{"formula": "Au2ZnGeS4", "sg": "I-42m, #121", "xc": "PET-MAD-S 1.6 (machine-learned potential)", "remark": "without LO-TO splitting", "ω_max(Γ) [cm⁻¹]": 334}